crystal  symmetry  functional  K0 [GPa]
VPd  P4/mmm  SevenNet-l3i5 (machine-learned potential)  194